{"compound": "triclinic CrNi2O24P6V3", "space_group": "#1", "method": "r2SCAN+U", "chromium electric field gradient (V_zz) [×10²¹ V/m²]": 0.56, "asymmetry parameter η of the Cr EFG tensor": 0.39, "magnitude of C_Q(Cr) [MHz]": 2.05, "highest NQR transition frequency for Cr [MHz]": 1.05}
{"compound": "monoclinic BiCl6Cs2Rb", "space_group": "#14", "method": "r2SCAN+rVV10", "energy above hull (E_hull) [meV atom⁻¹]": 21, "cohesive energy [eV per atom]": 3.23, "D_calc [g/cc]": 3.55, "formation energy E_f calculated with spin–orbit coupling (SOC) [eV per atom]": -1.900}